First-principles data

r2SCAN meta-GGA predicts that Ti3Mo2Pd (space group P4/mmm) has a wavelength (dip in reflectance) of 400 nm and a reflectance (dip in reflectance) of 50 %.
r2SCAN meta-GGA predicts that Sr2Mg3AgSn4 (space group P-4m2) has a wavelength (dip in reflectance) of 610 nm and a reflectance (dip in reflectance) of 41 %.
r2SCAN+rVV10 predicts that Zr3TaTe8 (space group R-3m) has a wavelength (dip in reflectance) of 510 nm and a reflectance (dip in reflectance) of 23 %.
r2SCAN meta-GGA gives LaAuIn3 (space group I4mm) a wavelength (dip in reflectance) of 520 nm and a reflectance (dip in reflectance) of 58 %.
r2SCAN meta-GGA gives orthorhombic TiNbPd4 (space group Pmmm) a wavelength (dip in reflectance) of 570 nm and a reflectance (dip in reflectance) of 49 %.
r2SCAN+rVV10 predicts that hexagonal Ni2SnTe2 (space group P63/mmc) has a wavelength (dip in reflectance) of 620 nm and a reflectance (dip in reflectance) of 46 %.
r2SCAN meta-GGA predicts that orthorhombic La2Ir2Au (space group Immm) has a wavelength (dip in reflectance) of 600 nm and a reflectance (dip in reflectance) of 44 %.
r2SCAN meta-GGA predicts that orthorhombic CaMgPtSn (space group Amm2) has a wavelength (dip in reflectance) of 480 nm and a reflectance (dip in reflectance) of 47 %.